[optB88-vdW//r²SCAN+rVV10] amorphous SiO2 with 4.1 OH/nm², reaction O-H* + Ru(EtCp)2 → O-Ru(EtCp)* + EtCpH (Ru(EtCp)2 = bis(ethylcyclopentadienyl)ruthenium) at a full inhibitor layer of acetic acid (bound by AcOH + OH* → C2H3O2* + H2O; 3.4 per nm²), less one molecule per cell,, in-plane cell area 1.45 nm² (remark: not checked against measurements; one patch of a glass that a learned potential made; the slab has a lower form): transition-state level, with the zero of energy at the separated reactants = 0.74 eV, activation barrier from the adsorbed state = 1.77 eV, adsorbed-product state energy with respect to the isolated reactants = 0.02 eV, overall energy change of reaction from isolated reactants to isolated products = 1.40 eV
[optB88-vdW//r²SCAN+rVV10] a-Si3N4 with an areal density of 4.3 per nm² for NH2 and 4.3 per nm² for NH, reaction [C4H10O3Si]H* + Ru(EtCp)2 → [C4H10O3Si]Ru(EtCp)* + EtCpH (Ru(EtCp)2 = bis(ethylcyclopentadienyl)ruthenium) at a full inhibitor layer of butyltrihydroxysilane (bound by Si(nBu)(OH)3 + NH2* → SiC4H11O3* + NH3; 3.4 per nm²), less one molecule per cell,, in-plane cell area 1.16 nm² (remark: not checked against measurements; its edge-sharing tetrahedra may be unusually reactive; one patch of a glass that a learned potential made; the reference layer relaxed to a lower form; the slab has a lower form): transition-state level, with the zero of energy at the separated reactants = 0.58 eV, activation barrier from the adsorbed state = 2.20 eV, adsorbed-product state energy with respect to the isolated reactants = -0.43 eV, overall energy change of reaction from isolated reactants to isolated products = 1.56 eV
[optB88-vdW//r²SCAN+rVV10] W (110), bare, reaction Ru(tmm)(CO)3 → Ru(tmm)(CO)2* + CO* (Ru(tmm)(CO)3 = tricarbonyl(trimethylenemethane)ruthenium) at a full inhibitor layer of pyridine (bound by pyridine → C5H4N* + ½ H2; 4.7 per nm²), in-plane cell area 1.48 nm² (remark: not checked against measurements; a higher saddle may lie on the way; an unconfirmed saddle; the inhibitors move aside, over an unknown barrier): transition-state level, with the zero of energy at the separated reactants = 2.09 eV, activation barrier from the adsorbed state = 2.69 eV, ΔETS, inhibited minus uninhibited surface, each at its best site = 6.64 eV
[r²SCAN+rVV10] Ru (0001), bare, reaction AlMe2(OiPr) → AlMe(OiPr)* + Me* (AlMe2(OiPr) = isopropoxodimethylaluminium) at a full inhibitor layer of acetylacetone (enol) (bound by Hacac → C5H7O2* + ½ H2; 2.5 per nm²), in-plane cell area 1.57 nm² (remark: not checked against measurements; the inhibitors move aside, over an unknown barrier): transition-state level, with the zero of energy at the separated reactants = -0.41 eV, activation barrier from the adsorbed state = 1.10 eV, adsorbed-product state energy with respect to the isolated reactants = -0.93 eV
[optB88-vdW//r²SCAN+rVV10] pristine amorphous HfO2, reaction HfCl4 → HfCl3* + Cl* at a full inhibitor layer of (dimethylamino)trimethylsilane (bound by SiMe3(NMe2) → SiC3H9* + C2H6N*; 0.8 per nm²), in-plane cell area 1.19 nm² (remark: not checked against measurements; from a constrained structure, not a true saddle; one patch of a glass that a learned potential made): transition-state level, with the zero of energy at the separated reactants = -2.82 eV, activation barrier from the adsorbed state = 0.08 eV, ΔETS, inhibited minus uninhibited surface, each at its best site = 0.57 eV